DFT results

- O vacancy next to 2 substitutional La on 2 Hf sites near the amorphous SiO$_{2}$/monoclinic HfO$_{2}$(001) interface, d = 0.7 Å from interface 1 into m-HfO$_{2}$: HSE06 (remark: one site in one model; involves a charge at which the stack's own anions bond to each other; this method missed its lab check) transition level above valence band of monoclinic HfO2 (+2/0) 0.53 eV